Calculated properties

compound, space group, method, bulk modulus B_0 [GPa], lab value
C₃N₆Sc₂, R3̄c, r²SCAN, 88, -
AsEu₂I, R3̄m, r²SCAN, 30, -
GeOSc, P4/nmm, r²SCAN, 93, -
Y3GaO6, Cmc21, r²SCAN, 150, -
rock-salt NTh, Fm3̄m, r²SCAN, 186, bulk modulus 175 GPa (298 K)
BaZnOS, Cmcm, r²SCAN, 67, -
AsInTeZn, Pmn2₁, r2SCAN+rVV10, 55, -
RhSiY, Pnma, r²SCAN, 131, -
Cd₂O₇Rb₂Si₂, P3̄1m, r2SCAN+rVV10, 121, -
MgPdSr₃, Cm, r²SCAN, 16, -
Al₂AsCuSe₂, I4̄m2, r2SCAN+rVV10, 76, -
Bi₃Mg₄Rb, P4/mmm, r2SCAN+rVV10, 24, -
CrGaO₆Te, P4₂nm, r2SCAN+U, 218, -
Cr₂S₃, P3̄1c, r²SCAN, 74, -
Gd₄Te₇, P4̄m2, r2SCAN+rVV10, 60, -
CsLaSe₂, R3̄m, r²SCAN, 34, -